DFT results

Within PBE, Ba2SeSO6 (No. 6) (remark: doubtful: it includes the strain energy of another functional's geometry) is found to have a mixing enthalpy with respect to P21/m BaSO3 and P21/m BaSeO3 of 0.706 meV atom⁻¹.